| Crystal | Symmetry | System | Theory | Remark | Result |
|---|---|---|---|---|---|
| Al3YO6 | C2/m, No. 12 | -2.4% biaxial strain parallel to (001) | r2SCAN meta-GGA | doubtful | harmonic average of the effective mass of holes over crystal directions 1.290 m0; strain energy 15.70 meV/atom |
| Zr2PbBaO6 | P4mm, No. 99 | - | r2SCAN meta-GGA | doubtful | harmonic average of the effective mass of holes over crystal directions 1.772 m0 |